Computed values

tetragonal MnO2 [P42nm] by HSE → theoretical band gap 1.9 eV [expt.: MnO2 (β): band gap 0.26 eV (thermal gap from intrinsic conduction, intrinsic conductivity vs temperature)]
monoclinic Bi2In3Ag3 [Pm], +1% (001) biaxial strain by GGA-PBEsol → theoretical band gap 0.0 eV
orthorhombic GaIn3PSb2As [Pmm2], -3% [001] uniaxial strain by PW91 → theoretical band gap 0.0 eV
rhombohedral GaZn4CdOs2 [R-3m], under 16 GPa by LDA → theoretical band gap 0.0 eV
rhombohedral GePbC2 [R3m] by LDA → theoretical band gap 0.0 eV
orthorhombic NbBiO4 [Cmmm] by GGA-PBEsol → theoretical band gap 1.3 eV [expt.: NbBiO4 (phase not stated): band gap 2.6 eV]
cubic OsSr2NaS6 [Fm-3m] by GGA-PBE → theoretical band gap 0.0 eV
Hf3SiO8 [P2/m], at 4 GPa by GGA-PBEsol → theoretical band gap 3.0 eV
monoclinic Ge3TiO8 [C2/m] by HSE → theoretical band gap 3.6 eV
monoclinic In4NPAs2 [Cm] by r²SCAN → theoretical band gap 0.0 eV
trigonal LiAg2Cl2Br [P3m1], +1.5% (0001) biaxial strain by revPBE → theoretical band gap 1.9 eV
monoclinic TiCu2MgO4 [C2/m], +3% (100) biaxial strain, out-of-plane dimension fixed by GGA-PBE → theoretical band gap 1.0 eV
monoclinic SnGaScMgN4 [Pm] by GGA-PBEsol → theoretical band gap 1.2 eV
trigonal GaSbBN3 [P3m1] by GGA-PBE → theoretical band gap 0.0 eV
GeBi2Te4, isolated sheet, in-plane strain: +6%, biaxial by LDA → theoretical band gap 0.0 eV
YLaAl2O6 [R3] by LAK → theoretical band gap 4.8 eV